| crystal | system | method | remark | result |
|---|---|---|---|---|
| isolated magnesium atom on a free-standing hexagonal BN monolayer with a quadruple vacancy, formed by removing one B atom and the three atoms bonded to it | at its adsorption site | r2SCAN+rVV10 | this method missed its lab check | atom–sheet distance, measured from the sheet's mid-plane 2.67 angstrom |
| one Ti atom on free-standing monolayer h-BN with a four-atom hole (one N and its three neighbours) whose 6 rim atoms each carry one H | where it lands | r2SCAN+rVV10 | this method missed its lab check | atom–sheet distance, measured from the sheet's mid-plane 2.00 angstrom |
| one Zr atom on free-standing monolayer 1H-MoSe2 with two Se vacancies, one in each face and as close as they can be | where it lands | r2SCAN+rVV10 | this method missed its lab check | atom–sheet distance, measured from the sheet's mid-plane 1.96 angstrom |
| Mn adatom on free-standing graphene with a hexavacancy (one six-membered ring missing) whose 6 rim atoms are replaced by N | at its adsorption site | r2SCAN+rVV10 | this method missed its lab check | atom–sheet distance, measured from the sheet's mid-plane 0.00 angstrom |
| one K atom on free-standing monolayer 1H-MoS2 with Nb in place of one Mo | where it lands | r2SCAN+rVV10 | this method missed its lab check | atom–sheet distance, measured from the sheet's mid-plane 4.01 angstrom |
| one Ti atom on free-standing pristine graphene, at 6% biaxial tension | where it lands | r2SCAN+rVV10 | this method missed its lab check | atom–sheet distance, measured from the sheet's mid-plane 1.69 angstrom |
| one Ni atom on free-standing graphene with a Stone-Wales defect | where it lands | r2SCAN+rVV10 | this method missed its lab check | atom–sheet distance, measured from the sheet's mid-plane 1.73 angstrom |
| one sodium atom on a free-standing graphene sheet with a double-vacancy defect | at its adsorption site | r2SCAN+rVV10 | this method missed its lab check | atom–sheet distance, measured from the sheet's mid-plane 1.90 angstrom |
| single Zn atom on freestanding pristine monolayer 1H-MoSe2 | at its adsorption site | r2SCAN+rVV10 | this method missed its lab check | atom–sheet distance, measured from the sheet's mid-plane 4.37 angstrom |
| Co/1H-WS2 free-standing monolayer with one S2 double vacancy, both S atoms of a column removed (one Co atom) | at the top of the penetration barrier | r2SCAN+rVV10 | - | atom–sheet distance, measured from the sheet's mid-plane 0.00 angstrom; Bader charge of Co -0.48 e; Hirshfeld atomic spin moment, Co 1.11 Bohr magnetons; total magnetization 1 Bohr magnetons; d_min(Co–W) 2.16 angstrom; distortion energy of the sheet 3.88 eV |
| single W atom on suspended h-BN monolayer with a tetravacancy centred on one N whose 6 edge atoms are each terminated by one H | at its adsorption site | r2SCAN+rVV10 | this method missed its lab check | atom–sheet distance, measured from the sheet's mid-plane 2.62 angstrom |
| isolated chromium atom on a free-standing hexagonal BN monolayer with a single boron vacancy | at the top of the penetration barrier | r2SCAN+rVV10 | - | atom–sheet distance, measured from the sheet's mid-plane 0.32 angstrom; Bader charge of Cr 1.48 e; Hirshfeld atomic spin moment, Cr 2.75 Bohr magnetons; total magnetization 3 Bohr magnetons; d_min(Cr–N) 1.77 angstrom; distortion energy of the sheet 0.86 eV |
| single Mo adatom on free-standing monolayer h-BN with one B monovacancy under 2% biaxial tensile strain | at its adsorption site | r2SCAN+rVV10 | this method missed its lab check | atom–sheet distance, measured from the sheet's mid-plane 1.16 angstrom |
| lone Fe atom on a one-layer-thick, defect-free h-BN membrane without a substrate | at its adsorption site | r2SCAN+rVV10 | this method missed its lab check | atom–sheet distance, measured from the sheet's mid-plane 2.24 angstrom |
| single Nb atom on free-standing graphene with a six-atom vacancy (one ring removed) whose 6 edge atoms are each terminated by one H | at the top of the penetration barrier | r2SCAN+rVV10 | the highest hop lies on one face, not in the crossing | atom–sheet distance, measured from the sheet's mid-plane 1.25 angstrom; Bader charge of Nb 1.19 e; Hirshfeld atomic spin moment, Nb 1.19 Bohr magnetons; total magnetization 1 Bohr magnetons; d_min(Nb–H) 1.81 angstrom; d_min(Nb–C) 2.02 angstrom |
| one Ga atom on free-standing pristine monolayer 1H-NbS2 | where it lands | rev-vdW-DF2 | the same calculation in r2SCAN+rVV10 missed its lab check | atom–sheet distance, measured from the sheet's mid-plane 3.45 angstrom |
| one Ne atom on free-standing monolayer h-BN with a four-atom hole (one N and its three neighbours) whose 6 rim atoms are replaced by O | in its physisorption well | r2SCAN+rVV10 | - | distance along the surface normal from the sheet mid-plane 1.72 angstrom; radial distance from the surface normal through the defect centre 0.02 angstrom; Bader charge on Ne -0.01 e; nearest-neighbor distance from guest Ne to sheet O 3.07 angstrom; largest shift in position of a sheet atom 0.01 angstrom; total spin moment M_s 0.00 Bohr magnetons |
| one yttrium atom on a free-standing graphene sheet with a double-vacancy defect | at the top of the penetration barrier | r2SCAN+rVV10 | - | atom–sheet distance, measured from the sheet's mid-plane 0.00 angstrom; Bader charge of Y 1.93 e; Hirshfeld atomic spin moment, Y 0.08 Bohr magnetons; total magnetization 1 Bohr magnetons; d_min(Y–C) 2.14 angstrom; distortion energy of the sheet 4.71 eV |
| Na/1H-WS2 free-standing monolayer with one S2 double vacancy, both S atoms of a column removed (one Na atom) | at the top of the penetration barrier | r2SCAN+rVV10 | - | atom–sheet distance, measured from the sheet's mid-plane 0.00 angstrom; Bader charge of Na 0.73 e; Hirshfeld atomic spin moment, Na 0.02 Bohr magnetons; total magnetization 1 Bohr magnetons; d_min(Na–W) 2.40 angstrom; distortion energy of the sheet 5.64 eV |
| one Cd atom on free-standing graphene with a divacancy | where it lands | r2SCAN+rVV10 | this method missed its lab check | atom–sheet distance, measured from the sheet's mid-plane 2.65 angstrom |
| one Sr atom on free-standing monolayer h-BN with a four-atom hole (one N and its three neighbours) whose 6 rim atoms are replaced by O | where it lands | r2SCAN+rVV10 | this method missed its lab check | atom–sheet distance, measured from the sheet's mid-plane 0.01 angstrom |
| single Mo atom on freestanding pristine monolayer 1H-WS2 | at its adsorption site | r2SCAN+rVV10 | this method missed its lab check | atom–sheet distance, measured from the sheet's mid-plane 3.47 angstrom |
| one Ti atom on free-standing pristine monolayer 1T-PtS2 | at its deepest site | r2SCAN+rVV10 | - | atom–sheet distance, measured from the sheet's mid-plane 0.39 angstrom; Bader charge of Ti 1.81 e; Hirshfeld atomic spin moment, Ti 0.00 Bohr magnetons; total magnetization 0 Bohr magnetons; d_min(Ti–S) 2.31 angstrom; d_min(Ti–Pt) 2.42 angstrom |
| single Na atom on freestanding pristine monolayer 1H-TaS2 | at its adsorption site | rev-vdW-DF2 | the same calculation in r2SCAN+rVV10 missed its lab check | atom–sheet distance, measured from the sheet's mid-plane 3.54 angstrom |
| single Au atom on free-standing monolayer 1H-MoTe2 with a single Mo vacancy | at the global minimum of the potential energy surface | r2SCAN+rVV10 | - | atom–sheet distance, measured from the sheet's mid-plane 0.17 angstrom; Bader charge of Au -0.39 e; Hirshfeld atomic spin moment, Au 0.02 Bohr magnetons; total magnetization 1 Bohr magnetons; d_min(Au–Te) 2.66 angstrom |
| one Mn atom on free-standing monolayer 1T-PtS2 with two S vacancies, one in each face and as close as they can be | at the transition state for passing through | r2SCAN+rVV10 | - | atom–sheet distance, measured from the sheet's mid-plane 0.01 angstrom; Bader charge of Mn 1.19 e; Hirshfeld atomic spin moment, Mn 3.29 Bohr magnetons; total magnetization 3 Bohr magnetons; d_min(Mn–S) 2.22 angstrom; d_min(Mn–Pt) 2.33 angstrom |
| one Cd atom on free-standing pristine monolayer 1T-SnS2 | at the transition state for passing through | r2SCAN+rVV10 | - | atom–sheet distance, measured from the sheet's mid-plane 2.08 angstrom; Bader charge of Cd 0.89 e; Hirshfeld atomic spin moment, Cd 0.00 Bohr magnetons; total magnetization 0 Bohr magnetons; d_min(Cd–S) 2.37 angstrom; distortion energy of the sheet 5.03 eV |
| lone Ca atom on a one-layer-thick, defect-free h-BN membrane without a substrate | at the top of the penetration barrier | r2SCAN+rVV10 | - | atom–sheet distance, measured from the sheet's mid-plane 0.10 angstrom; Bader charge of Ca 1.46 e; Hirshfeld atomic spin moment, Ca 0.00 Bohr magnetons; total magnetization 0 Bohr magnetons; d_min(Ca–N) 2.04 angstrom; d_min(Ca–B) 2.55 angstrom |
| isolated Mg atom on substrate-free 1T-HfS2 single layer with a cross-layer S vacancy pair on nearest-neighbour top and bottom sites | at its adsorption site | r2SCAN+rVV10 | this method missed its lab check | atom–sheet distance, measured from the sheet's mid-plane 2.06 angstrom |
| one Nb atom on free-standing monolayer 1H-MoS2 with a 21.8° tilt boundary of pentagons and heptagons, with S-S bonds | where it lands | r2SCAN+rVV10 | this method missed its lab check | atom–sheet distance, measured from the sheet's mid-plane 0.00 angstrom |
| one Fe atom on free-standing graphene with a four-atom hole (one C and its three neighbours) whose 6 rim atoms each carry one H | at the transition state for passing through | r2SCAN+rVV10 | - | atom–sheet distance, measured from the sheet's mid-plane 0.54 angstrom; Bader charge of Fe 0.77 e; Hirshfeld atomic spin moment, Fe 1.81 Bohr magnetons; total magnetization 2 Bohr magnetons; d_min(Fe–H) 1.52 angstrom; d_min(Fe–C) 1.83 angstrom |
| Ca adatom on free-standing graphene with a divacancy having 4 edge C atoms substituted by N | at its adsorption site | r2SCAN+rVV10 | this method missed its lab check | atom–sheet distance, measured from the sheet's mid-plane 1.24 angstrom |